First-principles data

Q: What does GAM give for AlInZnTe₄ in I-4, tetragonal (remark: doubtful: it includes the strain energy of another functional's geometry)?
A: The formation energy per atom is -0.16 eV/atom.

Task: estimate the HSE06 result for Fe3Ir5 in P2/m (remark: doubtful: it includes the strain energy of another functional's geometry).
Answer: formation energy per atom -0.14 eV/atom

Q: What does vdW-DF-cx give for MgSrGe₄ in P6/mmm, hexagonal?
A: The formation energy per atom is -0.29 eV/atom.

Q: What does PBEsol give for Cd₂Pb₅Se₂Te₅ in R3m, rhombohedral?
A: The formation energy per atom is -0.38 eV/atom.

Q: What does RPA@r2SCAN give for Mo₃HfC₂N₂ in R-3m, rhombohedral (remark: doubtful: it includes the strain energy of another functional's geometry)?
A: The formation energy per atom is -0.28 eV/atom.

Q: What does PBEsol give for Pt₃Pu in P4/mmm, tetragonal (remark: not the ground state)?
A: The formation energy per atom is -0.73 eV/atom.
In experiments on Pt3Pu (Pm-3m), the formation enthalpy is -219 kJ/mol (298 K, Knudsen effusion mass spectrometry).

Q: What does vdW-DF-cx give for ordered Bi₂Se₀.₂₅S₁.₂₅Te₁.₅ in Pm, monoclinic (remark: doubtful: it includes the strain energy of another functional's geometry)?
A: The formation energy per atom is -0.39 eV/atom.

Q: What does HSE06 give for GaCuY in C2/m, monoclinic?
A: The formation energy per atom is -0.57 eV/atom.

Q: What does rMS-RPBEl give for InB2NSb2 in P3m1?
A: The formation energy per atom is 0.27 eV/atom.

Task: estimate the PET-OMat-S (machine-learned potential) result for Sn4Cd2S3Te3 in P3m1.
Answer: formation energy per atom -0.34 eV/atom

Task: estimate the HSE06 result for FeMg₆S₆O₂ in I4/mmm, tetragonal.
Answer: formation energy per atom -1.39 eV/atom

Task: estimate the LDA result for C₁₀H₁₀Cl₂ZnN₆O₂ in P-1, triclinic (remark: doubtful: it includes the strain energy of another functional's geometry).
Answer: formation energy per atom -0.42 eV/atom

Task: estimate the r2SCAN result for Co₅Ti₃ in Cmmm, orthorhombic (remark: doubtful: it includes the strain energy of another functional's geometry).
Answer: formation energy per atom -0.26 eV/atom

Q: What does SOGGA give for In₅Pd₈Ni in Amm2, orthorhombic?
A: The formation energy per atom is -0.44 eV/atom.

Task: estimate the MACE-MPA-0 (machine-learned potential) result for Pd₇GeSi₆ in P4/mmm, tetragonal.
Answer: formation energy per atom -0.28 eV/atom

Task: estimate the HSE06 result for Ga₅InP₂Sb₄ in P3m1, trigonal (remark: doubtful: it includes the strain energy of another functional's geometry).
Answer: formation energy per atom -0.22 eV/atom